Calculated properties

We ran r²SCAN ΔSCF on r²SCAN+rVV10 geometries on a surface Ta atom (bonded to H and 4 N, and to Si of the adsorbate; 0.5 Å below the adsorbate-free surface's top heavy atom; one of 2 alike) beside reacted trisilylamine (split into SiH2 (on N and Ta), 3 × H (on Ta) and H4NSi2 (on N and Ta)) on structurally distorted (100)-oriented cubic TaN with a bare surface (coverage 0.65 × 10¹⁴ cm⁻²) (remark: its lab check passed, but had no case like this; the thin slab distorts; the surface is metastable, as it has a lower form; the slab is probably too thin, so it may be 0.4 eV off; other products may be lower) and found that its Ta 4f7/2 core-level shift with respect to the substrate line is -0.77 eV, its Ta 4f7/2 initial-state shift vs. the substrate line is -1.00 eV and its final-state (screening) contribution to the Ta 4f7/2 binding energy shift from the substrate line is 0.23 eV.